According to r²SCAN+rVV10 with HSE06 band edges, trigonal Cs₂PtC₂(101̄0) on tetragonal Mg₂NF(101) has a hole barrier from Cs₂PtC₂ into Mg₂NF of 1.16 eV and an electron barrier from Mg₂NF into Cs₂PtC₂ of -0.994 eV.

According to r²SCAN+rVV10 with HSE06 band edges, Fd-3m Ca2Ta2O7(100) on F-43m BN(110) has a hole barrier from Ca₂Ta₂O₇ into BN of 1.45 eV and an electron barrier from BN into Ca₂Ta₂O₇ of -0.634 eV.

At the r²SCAN+rVV10 with HSE06 band edges level, cubic RbAu(110) on tetragonal CuInSe₂(110) shows a hole barrier from RbAu into CuInSe₂ of 0.381 eV and an electron barrier from CuInSe₂ into RbAu of -0.181 eV.

At the r²SCAN+rVV10 with HSE06 band edges level, cubic La₂Hf₂O₇(110) on cubic Cs₂ZrCl₆(110) shows a hole barrier from La₂Hf₂O₇ into Cs₂ZrCl₆ of 1.38 eV and an electron barrier from Cs₂ZrCl₆ into La₂Hf₂O₇ of 2.36 eV.

According to r²SCAN+rVV10 with HSE06 band edges, trigonal La₂O₃(0001) on rhombohedral Bi₂Te₃(0001) has a hole barrier from La₂O₃ into Bi₂Te₃ of -1.36 eV and an electron barrier from Bi₂Te₃ into La₂O₃ of 3.66 eV.

According to r²SCAN+rVV10 with HSE06 band edges, cubic ZrCoBi(110) on cubic Cu₂O(110) has a hole barrier from ZrCoBi into Cu₂O of 1.08 eV and an electron barrier from Cu₂O into ZrCoBi of 0.422 eV.

According to r²SCAN+rVV10 with HSE06 band edges, P63/mmc WSe2(0001) on Fd-3m C(111) has a hole barrier from WSe₂ into C of 1.39 eV and an electron barrier from C into WSe₂ of -2.50 eV.

At the r²SCAN+rVV10 with HSE06 band edges level, R-3m B6P(01-12) on Pbcn BiVO4(001) shows a hole barrier from B₆P into BiVO₄ of 1.74 eV and an electron barrier from BiVO₄ into B₆P of 1.40 eV.